r2SCAN gives the (100) surface of Mn3Fe4 [I4mm] (4.9 Å film) a calculated band gap E_g of 0.00 eV.
r2SCAN gives the SrB₂C₂(100) surface [P4/mbm] (13.5 Å thick film) a calculated band gap E_g of 0.16 eV.
LDA gives Mg₂Pd₂Pt₄B [I4/mmm] a calculated band gap E_g of 0.00 eV.
HISS+SOC predicts that the LaYCu₂O₄(112̄0) surface [P3̄m1] (3.7 Å thick film) has a calculated band gap E_g of 4.26 eV.
HSE06 gives the Cs₂TiF₄Cl₂(010) surface [C2/m] (6.9 Å thick film) a calculated band gap E_g of 5.04 eV.
HSE06 gives SrAl₂S₄ (strontium thioaluminate) [Cccm] a calculated band gap E_g of 5.02 eV.
HSE12s gives RbNa₂P [Pmmn] a calculated band gap E_g of 0.77 eV.
HISS predicts that the In₃GaPSb₃(112̄0) surface [R3m] (11.1 Å thick film) has a calculated band gap E_g of 1.36 eV.
HSE06 gives HfZr₃Ni₄Ga₂Sb₂ [C2] a calculated band gap E_g of 0.71 eV.
r2SCAN predicts that Nb8TaAl3Mo4 [Pm-3m] has a calculated band gap E_g of 0.00 eV.
PBEsol predicts that the SrCaAuAg(110) surface [F4̄3m] (5.2 Å thick film) has a calculated band gap E_g of 0.00 eV.
r2SCAN+SOC predicts that L11-ordered AuCu has a calculated band gap E_g of 0.00 eV.
HSE06 gives Sc₃BiS₆ [P2₁/m] a calculated band gap E_g of 2.45 eV.
LDA gives CaYRh₂ [P4/mmm] a calculated band gap E_g of 0.00 eV.
PBEsol gives the (101) surface of Pd5Cu4 [I4/mmm] (6.7 Å film) a calculated band gap E_g of 0.00 eV.
WC predicts that BaY₂S₃ [C2/m] has a calculated band gap E_g of 0.00 eV.
r2SCAN+SOC gives the WTi₃C₄(100) surface [I4/mmm] (4.3 Å thick film) a calculated band gap E_g of 0.00 eV.
rev-vdW-DF2 gives InGe₆Te₈ [R3̄] a calculated band gap E_g of 0.00 eV.
CAM-B3LYP gives LaAsTe [Pnma] (remark: doubtful) a calculated band gap E_g of 2.72 eV.
HSE12s gives Li₁₄MnCuO₉ [P3] (remark: doubtful) a calculated band gap E_g of 1.60 eV.
r2SCAN+D3(BJ) predicts that the Al₃PAsSb(110) surface [C222₁] (11.0 Å thick film) has a calculated band gap E_g of 0.37 eV.
HSE06 gives the (110) surface of TiNbMoAl [P4mm] (9.2 Å film) a calculated band gap E_g of 0.00 eV.
HSE06 predicts that CaPtAl [Pnma] has a calculated band gap E_g of 0.00 eV.
optB88-vdW gives BaCaAsP [P3m1] (remark: doubtful: the gap is so narrow that the bands may be crossed or inverted) a calculated band gap E_g of 0.14 eV.
r2SCAN predicts that the MoPd₈(100) surface [I4/mmm] (8.2 Å thick film) has a calculated band gap E_g of 0.00 eV.
HSE06 predicts that the (001) surface of SrY2Ni4Ga2 [C2/m] (7.8 Å film) has a calculated band gap E_g of 0.00 eV.
PBEsol predicts that the NbV₂Ga₂(001) surface [C2/m] (9.7 Å thick film) has a calculated band gap E_g of 0.00 eV.
r2SCAN+rVV10 predicts that MnCr₂O₈ [P3̄] has a calculated band gap E_g of 1.77 eV.
HISS predicts that NiF3 [R-3] (remark: doubtful: the result may owe much to the strain of another method's geometry) has a calculated band gap E_g of 1.32 eV.
LDA predicts that the Sc₄Ge₂O(100) surface [I4/mmm] (10.3 Å thick film) has a calculated band gap E_g of 0.00 eV.
HSE06 predicts that Nb₂W₂Mo [Fmm2] has a calculated band gap E_g of 0.00 eV.
HSE06 gives a thin (010)-oriented layer of Ca₃PdCu (film thickness ~8 Å, plane indexed on the ordered lattice, Sr replacing the outermost Ca atoms) a calculated band gap E_g of 0.00 eV.